First-principles data

Calculations on Cu7Sn (Fm-3m) with r²SCAN yield an average QTAIM charge of Cu of -0.04 e and an average QTAIM charge of Sn of 0.31 e.
With r²SCAN, we obtain for BaCuMg2S4 (Cmcm) an average QTAIM charge of Ba of 1.46 e, an average QTAIM charge of Cu of 0.57 e, an average QTAIM charge of Mg of 1.71 e and an average QTAIM charge of S of -1.36 e.
Calculations on Li3PmBi2 (P-3m1) with r²SCAN yield an average QTAIM charge of Li of 0.86 e, an average QTAIM charge of Pm of 1.57 e and an average QTAIM charge of Bi of -2.08 e.
Calculations on Bi (Pnma) with r2SCAN+rVV10 yield an average QTAIM charge of Bi of 0.00 e.
Calculations on TiPd3 (P63/mmc) with r²SCAN yield an average QTAIM charge of Ti of 1.59 e and an average QTAIM charge of Pd of -0.53 e.
Calculations on Sr2Ir3ZnGe4 (P-4m2) with r²SCAN yield an average QTAIM charge of Sr of 1.40 e, an average QTAIM charge of Ir of -1.16 e, an average QTAIM charge of Zn of 0.24 e and an average QTAIM charge of Ge of 0.11 e.
With r2SCAN+U, we obtain for Ba2Ni3Fe8Sb2O22 (C2/m) an average QTAIM charge of Ba of 1.63 e, an average QTAIM charge of Ni of 1.31 e, an average QTAIM charge of Fe of 1.90 e, an average QTAIM charge of Sb of 3.02 e and an average QTAIM charge of O of -1.29 e.
Calculations on Sc3Ru2Ga4 (C2/m) with r²SCAN yield an average QTAIM charge of Sc of 1.52 e, an average QTAIM charge of Ru of -1.32 e and an average QTAIM charge of Ga of -0.48 e.
With r2SCAN+U, we obtain for K3CaPu2O9 (Cm) an average QTAIM charge of K of 0.86 e, an average QTAIM charge of Ca of 1.61 e, an average QTAIM charge of Pu of 2.70 e and an average QTAIM charge of O of -1.07 e.
Calculations on La6OsO12 (R-3) with r²SCAN yield an average QTAIM charge of La of 2.13 e, an average QTAIM charge of Os of 2.55 e and an average QTAIM charge of O of -1.28 e.
With r²SCAN, we obtain for YRh4B (P6/mmm) an average QTAIM charge of Y of 1.83 e, an average QTAIM charge of Rh of -0.46 e and an average QTAIM charge of B of 0.02 e.
Calculations on K3Rh2IrSe6 (C2/m) with r²SCAN yield an average QTAIM charge of K of 0.78 e, an average QTAIM charge of Rh of 0.35 e, an average QTAIM charge of Ir of 0.27 e and an average QTAIM charge of Se of -0.55 e.